Simulation summary

Formula & Symmetry & Theory & Density of states within about 0.2 eV of the Fermi level [states/eV per atom] & Mean Fermi velocity [10⁵ m/s] \\
\hline
MoSi$_2$ & P4/mmm & r2SCAN meta-GGA & 0.564 & 3.206 \\
Pd2CuIn & I4/mmm & r2SCAN+rVV10 & 0.234 & 10.76 \\